## bare Ir(111), C atom (in C2H4; bonded to 2 H and C, and to Ir of the surface; one of 2 alike) of the adsorbed product of the step Et* → CH2=CH2* + H* (earlier: Et is adsorbed alone), coverage 0.98 per nm²
RPBE ΔSCF on r²SCAN+rVV10 geometries results
remark: not checked against measurements; the product may have lower forms
core-level C 1s binding-energy shift (relative to C bonded to 3 H and C in gaseous C2H6, after adding the adsorbate-free surface's work function): -2.29 eV